{"compound": "trigonal InGaSeTe", "space_group": "#156", "system": "2D sheet, 1 layer", "method": "PBEsol+D3", "remark": "doubtful: it includes the strain energy of another functional's geometry", "formation energy [eV atom⁻¹]": -0.28}